Computed values

Formula & Space group & Case & Functional & Remark & Result \\
\hline
cuprostibite (dicopper antimonide) & - & - & vdW-DF2 & - & density of states within about 0.2 eV of the Fermi energy 0.378 states/eV per atom \\
BST 50/50 & I4mm, #107 & uniaxial [100] strain of +2% & rigid-ion Morse (force field) & doubtful & strain-induced change in total energy 3.618 meV per atom; applied uniaxial stress (σ > 0 for tension) 4.569 GPa \\
Ta₂Nb₂TiMoN₆ & P6̄, #174 & - & SevenNet-0 (machine-learned potential) & without LO-TO splitting & highest optical phonon frequency at Γ 566 cm-1 \\
Ti₃SnO₈ & C2/m, #12 & +2.4% equibiaxial strain in (001), other strain components zero & r2SCAN meta-GGA & - & calculated direct band gap 2.051 eV \\
Zr3CN2 & P-3m1 & +0.75% biaxial strain in the (11-20) plane & DFT (PBEsol) & - & density of states within about 0.2 eV of the Fermi energy 0.313 states/eV per atom; strain-induced change in total energy 2.141 meV per atom; mean in-plane normal stress in the tension-positive convention 3.805 GPa \\
TiGe3Si2N8 & Pm & - & DFT-LDA & - & hole effective mass mh* harmonically averaged over directions 1.161 mₑ \\
Zn₆WTeN₈ & Pm, #6 & uniaxial [001] strain of -1.2% & DFT (PBEsol) & - & average volume per atom 12.3 Å³/atom \\
ZrTi₃O₈ & Cm, #8 & uniaxial [100] strain of +1% & PW91 & - & average volume per atom 12.5 Å³/atom \\
CdMgZn₂Se₄ & P4̄2m, #111 & +2.4% (110) biaxial strain & PET-OMat-S (machine-learned potential) & - & strain-induced change in total energy 8.561 meV per atom; mean in-plane normal stress in the tension-positive convention 2.152 GPa \\
HfNiSi & F4̄3m, #216 & - & DFT (PBE) & - & hole effective mass mh* harmonically averaged over directions 0.666 mₑ; Voigt–Reuss–Hill shear modulus 86.04 GPa; aggregate Young's modulus Y (VRH) 216.7 GPa; elastic stiffness coefficient c11 262.5 GPa; elastic stiffness coefficient c12 94.06 GPa \\
KRbAu₂O₄ & Amm2, #38 & - & MACE-MPA-0+D3(BJ) (machine-learned potential) & doubtful: it relaxed to a cell whose proportions differ from the given one's by over 8% & min. optical phonon freq. at Γ (imag. as negative) 64.06 cm-1 \\
K2WO4 & C2/m & at 3 GPa & r²SCANh & - & calculated direct band gap 6.400 eV \\
Pb4SSe2Te & C2/m & +1% uniaxial strain along [010] & DFT (PBEsol) & - & unit-cell parameter a 14.33 Å; length of lattice vector b 4.383 Å; c-axis length 7.480 Å; ρ_calc 8.217 g/cm3; average nearest-neighbor distance 3.035 Å; shortest bond length from Se to its first coordination sphere 3.057 Å \\
TiWC₂ & R3̄m, #166 & using the ZrWC₂ cell parameters & DFT-LDA & - & density of states within about 0.2 eV of the Fermi energy 0.366 states/eV per atom; average Fermi velocity 5.229 10⁵ m/s \\
HfZrTi2O8 & Pmmm & +2% biaxial strain in the (001) plane & DFT (PBE) & - & hole effective mass mh* harmonically averaged over directions 2.363 mₑ; strain-induced change in total energy 15.03 meV per atom; mean in-plane normal stress in the tension-positive convention 9.733 GPa \\
Sn3CGe2 & I-4m2 & - & DFT-LDA & - & density of states within about 0.2 eV of the Fermi energy 0.138 states/eV per atom; Voigt–Reuss–Hill shear modulus 36.07 GPa; aggregate Young's modulus Y (VRH) 92.30 GPa; elastic stiffness coefficient c11 118.3 GPa; elastic stiffness coefficient c12 40.98 GPa; elastic stiffness coefficient c13 50.62 GPa \\
CaSn₃Se₂S₂ & P4/mmm, #123 & +1% (001) biaxial strain & DFT-LDA & - & calculated Eg 0.00 eV \\
In3GaSe2S2 & P3m1 & +1.5% biaxial strain in the (0001) plane & SCAN & doubtful: it includes the strain energy of another functional's geometry & strain-induced change in total energy 3.651 meV per atom \\
Cu₂InAlO₄ & P3̄m1, #164 & uniaxial [11̄00] strain of +3.6% & MACE-MPA-0+D3(BJ) (machine-learned potential) & - & strain-induced change in total energy 6.166 meV per atom; applied uniaxial stress (σ > 0 for tension) 4.601 GPa \\
WMoS₄ & P6̄m2, #187 & - & rev-vdW-DF2 & - & formation enthalpy -1.00 eV per atom \\
Mn₂FeNi₉ & P4/mmm, #123 & - & SevenNet-0 (machine-learned potential) & - & min. optical phonon freq. at Γ (imag. as negative) 87.69 cm-1 \\
YAu2Cd & Fm-3m & - & r2SCAN meta-GGA & - & min. optical phonon freq. at Γ (imag. as negative) 64.19 cm-1 \\
plumbous chloride & - & free-standing 2D crystal, in-plane εxx = εyy = +3% & WC & without LO-TO splitting & highest optical phonon frequency at Γ 170 cm-1 \\
AlGa₄BN₆ & P3m1, #156 & - & DFT-LDA & - & hole effective mass mh* harmonically averaged over directions 0.562 mₑ \\